## initial complex formed between WBr5 and HCOOH in the gas phase before protolytic cleavage to W(HCOO)Br4 and HBr, spin multiplicity 2
PBE0-D3(BJ)//ωB97X-D3(BJ) results
remark: not checked against measurements; strong spin-orbit coupling is left out
relative enthalpy ΔH at 298 K (isolated reactants taken as zero): -72.6 kJ mol⁻¹

## wurtzite GaN in P63mc, Li on Ga's site next to Mn on Ga's site, charge 0, spin 1, about Cs symmetry, nucleus: Ga with 4 N at 1.93 to 2.02 Å, 3.19 Å from the atom with the most spin
HSE06 results
remark: the isotropic part lacks core polarization
Fermi contact term for ⁶⁹Ga: 24.2 MHz
⁶⁹Ga anisotropic hyperfine parameter b (A∥ = a + 2b): 1.28 MHz

## Ti(CH3CH(CH3)O)4* → Ti(CH3CH(CH3)O)3* + CH3CH(CH3)O* over Si-terminated C54 TiSi2(111) at 4.4 preadsorbed I per nm², slab cell with a surface area of 1.82 nm²
r2SCAN+rVV10//rev-vdW-DF2 results
remark: the same calculation in rev-vdW-DF2 missed its lab check on clean surfaces' barriers; the surface itself rearranges; the layer rearranges into a higher form than its reference, and a lower one may exist; only an estimate, as no saddle converged; it binds differently on the clean surface
change in apparent activation energy relative to the clean surface, both measured from the gas phase: 0.69 eV

## Y,W-codoped polar orthorhombic HfO2 (Pca2₁) with 12.5% Y and 6.25% W on the cation sites, unstressed, a single quasi-random Hf26Y4W2O64 supercell, uniform P reversal in which polar and spacer layers trade places
r2SCAN+rVV10 results
remark: this method missed its lab check; another path to the same state is lower; real films switch at far lower fields
ideal coercive field from the steepest point of the switching energy profile, forward: 12.4 MV/cm
theoretical intrinsic coercivity from the steepest slope of the polarization-reversal path, backward: 12.7 MV/cm

## amorphous HfO2 on an amorphous In2O3 substrate, O atom (bonded to 1 Al at 1.84 Å, 1 In at 2.11 Å and 1 Hf at 2.14 Å; bonded to the added Al; 1.4 Å into the amorphous In2O3 from the interface) at Al on In's site with added H (charge +1; 3.5 Å into the amorphous In2O3 from the interface) in a stack
PBEsol ΔSCF on HSE06 geometries results
remark: atoms' shifts narrowly missed their lab check; one small model of the interface; includes a wider rearrangement of the stack
O 1s XPS peak shift toward higher binding energy from the average position inside the amorphous In2O3 before the defect is introduced: 0.44 eV
initial-state component of the O 1s binding-energy shift, referenced to the average peak position inside the pristine a-In2O3: 0.02 eV
final-state contribution to the O 1s core-level shift relative to the mean line inside defect-free amorphous In2O3: 0.42 eV

## amorphous oxide of In and Zn in the atomic ratio 1:2, In atom (neighbours O at 2.11, 2.11, 2.14 and 2.19 Å; H at 1.88 Å; nearest metal Zn at 2.88 Å; 1.88 Å from the defect) at interstitial H (charge -1; as H on metal; nearest metals In at 1.9 Å, Zn at 2.0 Å, In at 2.2 Å, In at 3.2 Å and In at 3.2 Å)
HSE06 ΔSCF on r2SCAN geometries results
remark: not checked against measurements; a learned potential made the glass; usually not the lowest form at this charge; without the cell's charged background, about 0.2 eV higher per unit of positive charge
E_B(In 3d) − ⟨E_B(In 3d, defect-free film)⟩: -0.20 eV

## a single Al adatom at a close-packed step of W(110)
RPBE results
remark: the same calculation in r2SCAN+rVV10 missed its lab check on metal adatoms
adsorption energy at the base of the step, with respect to an isolated atom (negative means binding): -4.275 eV

## GaAs, F-for-As substitution, spin state with total moment 0 μB for defect charge +2 and 1 μB for defect charge +1
HISS results
remark: one charge is never the lowest (negative U); such values missed their lab check
photoluminescence linewidth at 0 K for recombination of a conduction-band electron with the defect in charge state +2: 0.10 eV
emission bandwidth at 0 K for hole capture by a center of charge +1: 0.22 eV

## Al7BN8 in Cm, #8, Li-for-Al substitution, ordered compound, not a random alloy, Wyckoff site 4b, 4 × N at d_avg = 1.90 Å
r²SCAN results
remark: a lower state may be missing
unpaired-spin count for q = +4: 0.0
unpaired-spin count for q = -1: 1
unpaired-spin count for q = -2: 0.0

## non-crystalline In–Ga–Zn oxide with [In]:[Ga]:[Zn] = 1:2:1, O atom (bonded to 1 In, 1 Ga and 2 Zn at 1.96 to 2.20 Å), melt-quench model no. 8, without defects
LAK on r2SCAN geometries results
remark: such values missed their lab check; a learned potential made the glass; the sign means little, as η is near 1
C_Q (e²qQ/h) of ¹⁷O: -2.22 MHz

## α-cristobalite SiO2(101) with a single-silanol surface concentration of 4.9 × 10¹⁴ cm⁻², reaction O-GaEt2* + H2 → O-GaHEt* + C2H6 (co-reactant's ligand exchange; following O-H* + GaEt3 → O-GaEt2* + C2H6; the grafted Ga is bonded to one O and one OH of the surface), A_cell = 1.63 nm²
transition-state theory on HSE06-D3(BJ)//r2SCAN+rVV10 with a ωB97M-V cluster correction results
remark: r2SCAN+rVV10 missed its lab check on barriers
common logarithm of the reaction rate in s⁻¹ per open site under 1 Torr of reactant gas at 100 °C: -22.0
common logarithm of the reaction rate in s⁻¹ per open site under 1 Torr of reactant gas at 200 °C: -16.4
common logarithm of the reaction rate in s⁻¹ per open site under 1 Torr of reactant gas at 300 °C: -12.8
common logarithm of the reaction rate in s⁻¹ per open site under 1 Torr of reactant gas at 400 °C: -10.2

## niobium grain-boundary diffusion along the CSL Σ5 (210)[001] symmetric tilt boundary in face-centred cubic iridium
r²SCAN results
remark: this method missed its lab check
diffusion activation energy along [001], including any defect formation: 2.98 eV

## pristine (010) facet of β-phase Ga2O3, surface Ga atom (bonded to 3 O, and to Cl of the adsorbate; 0.2 Å below the adsorbate-free surface's top heavy atom) beside reacted AlMe2Cl (split into CH3AlCl (on Ga and O) and CH3 (on Ga)), θ = 0.73 nm⁻²
r2SCAN+rVV10 results
remark: the surface is metastable, as it has a lower form; other products may be lower
shortest Ga-O bond distance: 1.75 Å
length of the longest gallium–oxygen bond: 1.87 Å
length of the Ga-Cl bond to the adsorbed species: 2.36 Å

## H2 adsorbate on the clean (111) surface of aluminum, undissociated, 0.91 molecules/nm²
r2SCAN+rVV10 results
remark: some Bader basins are ill defined
net QTAIM charge of the adsorbate: -0.01 e

## InGaZnO4 in P2/m, W on In's site next to a vacancy of Zn, Ga and Zn ordered in rows, charge 0, spin 1/2, on the In site with 6 O at a mean 2.19 Å, about C1 symmetry, nucleus: Ga with 5 O at 1.86 to 2.04 Å, 3.15 Å from the atom with the most spin
DD-PBE0 on HSE06 geometries results
remark: sensitive to the k-mesh; the isotropic part lacks core polarization
Fermi contact term for ⁶⁹Ga: 165 MHz
⁶⁹Ga anisotropic hyperfine parameter b (A∥ = a + 2b): 2.61 MHz

## amorphous oxide of Ga and Zn in the atomic ratio 1:1, O atom (bonded to 2 Ga and 2 Zn at 1.86 to 2.10 Å), melt-quench model no. 7, without defects
LAK on r2SCAN geometries results
remark: such values missed their lab check; a learned potential made the glass; the sign means little, as η is near 1
C_Q (e²qQ/h) of ¹⁷O: 2.18 MHz

## gas-phase ligand exchange Sn(N(CH3)2)4 + BH3 → SnH(N(CH3)2)3 + BH2N(CH3)2
PBE0-D3(BJ)//ωB97X-D3(BJ) results
remark: not checked against measurements
activation enthalpy at 298 K relative to the separated reactants on the singlet surface: -122.9 kJ mol⁻¹

## the fourth intermediate in the aqueous cleavage of the Si-N bond of SiF2-NH in the ring SiF2NH(SiH2NH)3 (a cluster model of silicon nitride) by water (helped by H3PO4), 3 further explicit waters, etchant at 1 mol/L, associative path; at this point: adduct
ωB97M-V/SMD//B3LYP-D4 results
Wiberg bond order (WBO) of the silicon–nitrogen bond to the leaving group: 0.50
IAO partial charge of the central Si: 1.85 e
IAO partial charge of the leaving nitrogen atom: -0.94 e

## reaction AlH3(N(CH3)3)* → AlH3* + N(CH3)3* on Al-terminated θ-CuAl2(001) precovered with 0.5 iPr-amd per nm², 1.83 nm² cell, iPr-amd: N,N'-diisopropylacetamidinate
r2SCAN+rVV10//rev-vdW-DF2 results
remark: the same calculation in rev-vdW-DF2 missed its lab check on clean surfaces' barriers; only an estimate, as no saddle converged; the clean surface's cell may differ in width
change in apparent activation energy relative to the clean surface, both measured from the gas phase: 0.04 eV

## cubic Y2O3, pair made of a Si-for-Y substitution and a N-for-O substitution, ground-state structure at each charge state q
DD-r2SCAN results
remark: the supercell may bias an open shell's anisotropy; not checked against measurements
minimum eigenvalue of the elastic dipole tensor P(q = +1), electron chemical potential at the VBM (positive for a defect that expands the host): -13.5 eV
middle of the three eigenvalues of the elastic dipole P, charge state q = +1, Fermi level pinned at the VBM, P > 0 for expansion: -10.6 eV
largest principal value of the elastic dipole tensor in charge state +1 with the Fermi level at the VBM (positive for lattice expansion): -7.8 eV

## MgO, Hg-for-Mg substitution, charge +1, spin 1/2, about D4h symmetry, nucleus: Mg with 6 O at 2.05 to 2.10 Å, 4.26 Å from the atom with the most spin, mean of 4 alike
r2SCAN on HSE06 geometries results
²⁵Mg nuclear quadrupole coupling constant: 0.67 MHz
spin density integrated over the atom's Voronoi cell: 0.007 electrons

## non-crystalline In–Ga–Zn oxide with [In]:[Ga]:[Zn] = 3:1:1, O atom (bonded to 3 In and 1 Ga; 3.96 Å from the defect) at an O vacancy holding two H (charge +2; as one H on metal and a hydroxyl; the missing O was bonded to 2 In and 1 Ga; nearest metals Ga at 1.7 Å, In at 2.3 Å, In at 2.9 Å, In at 3.3 Å and Zn at 3.4 Å)
LAK on r2SCAN geometries results
remark: such values missed their lab check; a learned potential made the glass; includes a lasting rearrangement of the glass
C_Q (e²qQ/h) of ¹⁷O: -2.32 MHz

## an isolated pair of neutral Re and Tl atoms, lowest electronic state found, relative to the separate atoms
scalar-relativistic PBE0 results
remark: not checked against measurements; lacks spin-orbit coupling, which matters here
pair interaction energy at an interatomic distance of 2 Å: 4.286 eV
pair interaction energy at an interatomic distance of 2.2 Å: 1.100 eV
pair interaction energy at an interatomic distance of 2.4 Å: -0.370 eV
pair interaction energy at an interatomic distance of 2.6 Å: -0.985 eV

## gas-phase reaction Mo(CH3O)2F4 + CH3OH → Mo(CH3O)3F3 + HF
ωB97X-D3(BJ) results
activation entropy ΔS‡ at 298 K and 1 bar for the singlet pathway from isolated reactants: -177.0 J/(mol K)
zero-point energy of the singlet transition state relative to the separated reactants: -0.8 kJ mol⁻¹